Computed values

r²SCAN predicts that cubic SrTiO3 (Pm-3m) with Y on 6.25% of the Sr sites (1.0×10²¹ cm⁻³) (periodic array of neutral dopants, at the undoped r2SCAN lattice, no spin-orbit coupling) (remark: not checked against measurements) has a calculated band gap of the pristine host of 2.279 eV.